First-principles data

Q: What does DFT (r2SCAN) give for the full 60° dislocation in cubic zinc monosulfide (space group F-43m) (Burgers vector 1/2⟨110⟩, line along ⟨110⟩, glide plane (111), core structure: glide set, with a 5/7 ring and a single period, dipole array with cores 19 Å apart) (remark: not checked against measurements)?
A: The shortest Zn-S bond length at the S core is 2.26 Å, the max. Zn-S bond length, S core is 2.47 Å and the length of the S-S bond at the S dislocation core is 2.11 Å.

Q: What does transition-state theory on rev-vdW-DF2//r²SCAN+rVV10 give for the reaction Mo(MeCp)(CO)2(NO) → O* + C8H7MoNO2* (Mo(MeCp)(CO)2(NO) = dicarbonyl(methylcyclopentadienyl)(nitrosyl)molybdenum) at a full inhibitor layer of acetylacetone (enol) (bound by Hacac → C5H7O2* + ½ H2; 3.3 per nm²), less one molecule per cell, on bare Mo(110) slab (1.54 nm² periodic slab, gas held at 10 Pa) (remark: not checked against measurements; a spectator ligand has slipped on or left its metal; from a constrained structure, not a true saddle; with estimated vibrations)?
A: The common logarithm of the forward reaction rate coefficient (per second, from the adsorbed state) at 250 °C is 11.3.

Task: estimate the r²SCAN+rVV10 + spin-orbit coupling result for an adatom of Ag on free-standing monolayer 2H-WSe2 (remark: such values missed their lab check).
Answer: (+/0) thermodynamic transition level above the valence band edge 0.33 eV, (+/0) thermodynamic transition level below the conduction band edge 1.09 eV, position of the +1/0 defect transition level relative to E_vac -4.76 eV, (0/−) thermodynamic transition level above the valence band edge 1.59 eV, (0/−) thermodynamic transition level below the conduction band edge -0.18 eV and position of the 0/-1 defect transition level relative to E_vac -3.50 eV

Q: What does LAK on r²SCAN geometries give for an In atom (neighbours O at 2.14, 2.15, 2.17, 2.19 and 2.21 Å; nearest metal Ga at 3.31 Å; 4.74 Å from the defect) at an O vacancy (charge +1; the missing O was bonded to 3 In; nearest metals In at 1.9 Å, In at 2.1 Å, In at 2.3 Å, In at 3.4 Å and In at 3.4 Å) in amorphous In-Ga oxide (In:Ga = 2:1) (remark: not checked against measurements; a learned potential made the glass; the isotropic part lacks core polarization; this form is never the stable one in HSE06)?
A: The A_iso(¹¹⁵In) is 142 MHz, the weakest principal hyperfine coupling to the indium-115 nucleus is 138 MHz, the intermediate-magnitude principal value of the ¹¹⁵In hyperfine tensor is 139 MHz and the largest-magnitude principal value of the ¹¹⁵In hyperfine tensor is 151 MHz.

Q: What does optB88-vdW//rev-vdW-DF2 give for the reaction Co(Me-amd)2(g) + Si2H6(g) → CoSi2(s) + 2 CH3NC(CH3)NCH2(g) + 4 H2(g) (Me-amd: N,N'-dimethylacetamidinate) (remark: this method missed its lab check, putting depositions too far uphill)?
A: The ΔE_rxn (electronic) is 0.09 eV, the reaction free energy at 200 °C with each gas at 1 bar is -2.45 eV, the reaction free energy at 300 °C with each gas at 1 bar is -2.88 eV and the reaction free energy at 400 °C with each gas at 1 bar is -3.33 eV.

Q: What does DFT (r2SCAN) give for a Ga atom (bonded to 4 O; 3.76 Å from the defect) at an O vacancy holding one H (charge -1; as H on metal; the missing O was bonded to 2 In and 1 Ga; nearest metals Ga at 1.7 Å, In at 1.9 Å, Ga at 3.3 Å, Zn at 3.6 Å and In at 3.7 Å) in amorphous InGaZnO4 of low density (4.75 g/cm³) (remark: such values missed their lab check; a learned potential made the glass; it may ionize in a larger cell; metals trap two of the electrons, and in HSE06 such forms are almost never as stable as charge +1)?
A: The ⁷¹Ga C_Q is -27.6 MHz and the asymmetry parameter of the nuclear quadrupole interaction is 0.66.

Task: estimate the r²SCAN ΔSCF on HSE06 geometries result for a Si atom (bonded to 4 C at 1.86 to 1.95 Å; 2.2 Å into the 4H-SiC from the interface) in a stack of nitrided SiO2/4H-SiC(11-20) (remark: atoms' shifts narrowly missed their lab check; one small model of the interface; the frozen core made Si's shifts 12% too large in test molecules).
Answer: Si 2p core-level shift with respect to the mean binding energy in the 4H-SiC interior 0.10 eV

Task: estimate the one-shot HSE06 on r²SCAN+rVV10 orbitals and geometries result for a vacuum-separated HfO2 (001) slab containing 2 cation planes and constructed from the non-centrosymmetric orthorhombic structure (space group Pca2_1) (polar axis ∥ c, 2 (O → 2 F)/26 Å² on each face, +/− faces defined by as-cut P) (remark: not checked against measurements; the film left that phase as it relaxed, and what it became depends on the search; rough, as the bare film leaves this phase).
Answer: formation energy of the F-substituted slab from the clean slab and HF with loss of H2O, per O replaced by 2 F (negative if favourable) -2.218 eV

Task: estimate the DFT (PBEsol) result for Ga,Ta-codoped polar orthorhombic Hf0.5Zr0.5O2 (Pca2₁) with 3.12% Ga and 3.12% Ta on the cation sites (0 GPa, Hf15Zr15GaTaO64 quasirandom supercell, single configuration) (remark: not checked against measurements).
Answer: isotropic aggregate bulk modulus, (K_V + K_R)/2 205 GPa and arithmetic mean of the Voigt and Reuss shear moduli 104 GPa

Q: What does hybrid DFT (HSE06) give for Cl on C's site next to a vacancy of Si in 4H-SiC (space group P63mc) (4H polytype, charge +1, spin 1, on the hexagonal site of Si and the quasi-cubic site of C, about Cs symmetry) (remark: such values missed their lab check; not corrected for spin contamination)?
A: The ZFS parameter D (spin-spin only) is 1861 MHz and the magnitude of the spin-spin contribution to the fine-structure parameter E is 323 MHz.

Task: estimate the DFT (PBEsol) result for rock-salt MgO with 2 Be for Mg in 16 formula units (one quasi-random cell, (001) film clamped to the lattice of VN, space group P1) (remark: not checked against measurements).
Answer: min. optical phonon freq. at Γ (32 atoms/cell, no NAC) 182 cm⁻¹ and highest optical phonon frequency at q = 0 (32-atom cell, no non-analytical correction) 802 cm⁻¹

Task: estimate the DFT (r2SCAN) result for Gd-doped wurtzite Al0.67Sc0.33N with Gd on 2.08% of cation sites (0 GPa, Al31Sc16GdN48 quasirandom supercell, single configuration) (remark: the same calculation in r2SCAN+rVV10 missed its lab check).
Answer: electromechanical coupling coefficient k_t² 19.6 %

Q: What does r²SCAN ΔSCF on r²SCAN+rVV10 geometries give for a C atom (bonded to 3 H and N; C-N 1.46 Å; one of 4 alike) of intact adsorbed HfCp(NMe2)3 on Ru(0001) with a quarter monolayer of atomic oxygen adsorbed at hcp hollows in a (2×2) arrangement (adsorption density 0.99 nm⁻²) (remark: its lab check passed, but had no case like this)?
A: The C 1s XPS peak position on a Fermi-referenced binding-energy scale calibrated with one measured line is 285.25 eV.

Task: estimate the r²SCAN+rVV10 result for HfO2 in the tetragonal P42/nmc phase with 6.25% silicon substitution on the cation sublattice (lattice-matched to the polar phase's (111) plane under +3% biaxial strain, own minimum-energy orientation, cation disorder from a single Hf30Si2O64 SQS) (remark: the tetragonal cell is distorted, and is tetragonal only on average).
Answer: average effective coordination number of Si 4.0, mean bond distance of Si to its bonded neighbours 1.664 Å, average effective coordination number of Hf 6.4, mean bond distance of Hf to its bonded neighbours 2.125 Å, average effective coordination number of O 3.0 and mean bond distance of O to its bonded neighbours 2.067 Å

Task: estimate the transition-state theory on r²SCAN+rVV10 result for the reaction Mo(CO)6 → Mo(CO)5* + CO at a full inhibitor layer of hexafluoroacetylacetone (enol) (bound by Hhfac + OH* → C5HO2F6* + H2O; 2.7 per nm²), less one molecule per cell, on a-Al2O3 with an OH site density of 7.2 sites/nm² (1.11 nm² periodic slab, gas held at 10 Pa) (remark: not checked against measurements; an unconfirmed saddle; one patch of a glass that a learned potential made; the slab has a lower form; with estimated vibrations).
Answer: log10(net TOF / s⁻¹) at 150 °C, without competing reactions -17.7, log10(net TOF / s⁻¹) at 250 °C, without competing reactions -14.4 and log10(net TOF / s⁻¹) at 350 °C, without competing reactions -12.1

Task: estimate the HSE06-D3//r²SCAN+rVV10 result for Sn(NMe2)4 adsorbed on Si(110), with one H on each top Si atom (coverage 0.80 per nm², intact) (remark: not checked against measurements).
Answer: adsorbate binding energy E_b (more negative = stronger binding) -0.69 eV

Q: What does harmonic transition-state theory on r²SCAN+rVV10//rev-vdW-DF2 give for CH2OH* → HCHO* + H* on the Si-terminated (10-11) surface of hexagonal MoSi2 (remark: the same calculation in rev-vdW-DF2 missed its lab check on barriers)?
A: The log₁₀(k_−1/s⁻¹), reverse step, per site with θ = 1 for each reacting adsorbate, T = 300 °C is -1.2.

Q: What does DFT (r2SCAN) give for the O atom (of those within 4 Å) whose 1s level changes most at an O vacancy holding one H (charge +1) in amorphous indium gallium zinc oxide with an atomic ratio of In:Ga:Zn = 1:1:4 (remark: such values missed their lab check; a learned potential made the glass; some sites include a lasting rearrangement of the glass)?
A: The ¹⁷O NMR quadrupolar coupling magnitude abs(C_Q), averaged over 12 sites is 2.92 MHz, the min abs(C_Q) of ¹⁷O over 12 sites is 1.07 MHz, the largest absolute ¹⁷O quadrupole coupling constant C_Q among 12 sites is 5.55 MHz, the 1σ scatter of absolute ¹⁷O C_Q values over 12 sites is 1.42 MHz, the average magnitude of C_Q = e²qQ/h for ¹⁷O over the 3 sites with a bonding environment of 1 Ga and 3 Zn is 3.05 MHz and the average magnitude of C_Q = e²qQ/h for ¹⁷O over the 3 sites with a bonding environment of 2 In and 2 Zn is 2.44 MHz.

Q: What does PBE0-D3(BJ)//ωB97X-D3(BJ) give for the dissociative attachment process e + WCl2(NH2) → Cl⁻ + WCl(NH2) in the gas phase (remark: not checked against measurements; a ground state's spin is unsure)?
A: The E_th (thermochemical, 0 K) is 1.09 eV.

Q: What does HSE06-D3(BJ)//r²SCAN+rVV10 give for the ligand transfer F* + SiCl3(CH3) → Cl* + SiFCl2(CH3), which hands Cl to a top Al atom (originally bonded to 6 F) on sixfold-coordinated site on the α-AlF3 (01-12) surface (surface unit cell of 1.92 nm²) (remark: not checked against measurements)?
A: The E_ads before reaction (negative = bound) is -0.80 eV, the overall reaction energy, separated reactants to separated products is -0.17 eV, the reaction energy to the adsorbed products, referenced to the separated reactants, excluding desorption is -1.37 eV and the desorption energy of the gaseous reaction product is 1.21 eV.

Task: estimate the DFT (r2SCAN) result for an O atom (bonded to 1 In and 3 Zn; 2.91 Å from the defect) at interstitial H (charge -1; as H on metal; nearest metals Zn at 1.7 Å, Zn at 1.8 Å, Zn at 2.5 Å, Zn at 2.6 Å and Zn at 3.0 Å) in indium zinc oxide (amorphous, 1 In per 3 Zn) (remark: not checked against measurements; a learned potential made the glass; usually not the lowest form at this charge; includes a lasting rearrangement of the glass; without the cell's charged background, about 0.2 eV higher per unit of positive charge; with the core hole its sign may differ).
Answer: ΔE_B(O 1s, initial state) with respect to the pristine-film O average -0.17 eV and ΔE_B(O 1s, initial state) with respect to the same site in the defect-free cell 0.03 eV

Task: estimate the r²SCAN+rVV10 result for the reaction SiH4(g) + H* → SiH3* + H2(g) (exchange with a surface group; the molecule's Si atom gives one of its own H atoms to the leaving group, and takes the surface's) at a surface Si atom on Si(001)-(2×1):H with a single Ge atom directly beneath the reaction site (surface cell area 2.36 nm²).
Answer: length of the newly formed Si-Si bond in the product 2.33 Å and interatomic distance of the newly created Si-H bond in the reaction product 1.49 Å

Task: estimate the PBE0-D3(BJ) on r²SCAN+rVV10 geometries result for one HCl molecule in densified form of amorphous SiO2 (single-cell bottleneck in a ring containing 7 silicon and 7 oxygen atoms, center-to-nearest-atom distance 1.89 Å in the pristine glass, closest approach 1.53 Å between H and O) (remark: not checked against measurements; the glass is a bond-switching model; for the intact gas, which may also react with the glass).
Answer: permeation barrier (highest point on the lowest-barrier path through the glass, relative to the free gas) 2.59 eV and diffusion activation energy E_D (maximum along the most favourable pathway through the glass, measured from the most stable site) 2.61 eV

Task: estimate the DFT (r2SCAN) result for a Ga atom (bonded to 4 O at 1.83 to 1.92 Å) (the lower in coupling of 2 such) in amorphous indium gallium zinc oxide with an atomic ratio of In:Ga:Zn = 1:3:6 (quenched sample no. 1, free of defects) (remark: such values missed their lab check; a learned potential made the glass).
Answer: ⁷¹Ga C_Q 12.9 MHz and asymmetry parameter of the nuclear quadrupole interaction 0.54

Q: What does B2GP-PLYP-D3(BJ)//ωB97X-D3(BJ) give for gaseous GeMe2F2 (name: difluorodimethylgermane) (remark: not checked against measurements; the ion is at best metastable; a dipole-bound anion wouldn't show in this basis)?
A: The adiabatic electron affinity E_ea is -0.29 eV.

Q: What does DFT (r2SCAN) give for interstitial O in amorphous In-Ga-Zn oxide (In:Ga:Zn = 2:1:1) (charge -2, as an oxide ion, with O bonded to Ga at 1.86 Å, Zn at 1.89 Å, In at 2.17 Å) (remark: a learned potential made the glass)?
A: The highest local vibrational mode frequency of the defect (harmonic, frozen host) is 665 cm⁻¹ and the Bader charge on that O atom is -1.29 e.

Task: estimate the ωB97M-V//ωB97X-D3(BJ) result for gaseous SiH3(SH) (name: (sulfanyl)silane).
Answer: ΔE_relax (cation, neutral geometry → cation geometry) -0.26 eV

Q: What does r²SCAN-D4/SMD//B3LYP-D4 give for the reaction of H3O⁺(aq) with the low-k SiOCH model cluster Si(OH)3-CH3 that hydrolyzes the Si–C bond (with 3 extra explicit water molecules and 1 M etchant, via a direct route with no adduct, other than the lowest route identified) (remark: this method missed its lab check; probably too high, as the hydronium must stay beside the bond)?
A: The overall free-energy barrier ΔG‡ (25 °C, largest climb from the reactants or any earlier minimum) is 174.2 kJ/mol.

Q: What does r²SCAN+rVV10 give for one H2 molecule in Si30B8O72 model of borosilicate glass with four B for every 15 Si (single-cell bottleneck in a ring containing 7 silicon and 7 oxygen atoms, center-to-nearest-atom distance 2.06 Å in the pristine glass, closest approach 2.16 Å between H and O) (remark: the glass is a bond-switching model)?
A: The jump length across the barrier is 5.7 Å, the maximum net displacement of a glass atom in the jump over the barrier is 0.3 Å, the single-jump E_a from the less stable side (coarser settings) is 0.25 eV and the diffusion barrier of that individual hop from its more stable site, with coarser settings is 0.42 eV.

Task: estimate the r²SCAN+rVV10 result for (Mg, Ti)-codoped w-GaN with Mg on 8.33% and Ti on 8.33% of cation sites (0 GPa, Ga40Mg4Ti4N48 quasirandom supercell, single configuration) (remark: not checked against measurements).
Answer: piezoelectrically stiffened longitudinal sound velocity along the c axis 7.88 km s⁻¹

Task: estimate the r²SCAN+rVV10 result for the 180° domain wall on (11-20) in wurtzite ZnO (the armchair inversion boundary) (remark: this method missed its lab check).
Answer: expansion normal to the domain wall 8 pm

Q: What does rev-vdW-DF2 give for HCl on clean Al(111) (coverage 0.91 per nm², reacted: split into Cl (on Al) and H (on Al), 1 Cl-H bond opened) (remark: the same calculation in r2SCAN+rVV10 missed its lab check; other products may be lower)?
A: The reactive adsorption energy relative to the gas-phase molecule (negative = exothermic) is -1.18 eV.